DFT results

zinc-blende CdTe (F-43m), In on Cd's site next to Na on Cd's site, charge 0, atom: Te with 1 In at 2.78 Å, 2 Cd at 2.85 Å and 1 Na at 2.98 Å, 2.8 Å from the defect; DFT (r2SCAN); Te Bader charge q (ground state) -0.70 e; defect-induced change in the Bader charge on tellurium -0.09 e